{"compound": "La4As3", "space_group": "#139", "method": "isotropic Eliashberg theory in r²SCAN", "superconducting critical temperature T_c (isotropic Migdal–Eliashberg, r2SCAN) [K]": 0.8, "expt.": "La4As3 (anti-Th3P4 type, I-43d): superconducting temperature 0.65 K"}